Computed values

When a surface Ru atom (bonded to 9 Ru, and to 2 C and W of the adsorbate; 0.1 Å above the adsorbate-free surface's top heavy atom) beside intact adsorbed W(CO)6 on clean Ru(0001) (coverage 0.99 per nm²) is calculated with PBEsol ΔSCF on r2SCAN+rVV10 geometries (remark: its lab check passed, but had no case like this; at best metastable, as a reacted form is lower), the E<sub>B</sub>(Ru 3d5/2) (E<sub>F</sub> = 0, calibrated to one experimental line) is 279.79 eV and the Ru 3d5/2 chemical shift referenced to the substrate's own Ru 3d5/2 line is -0.20 eV.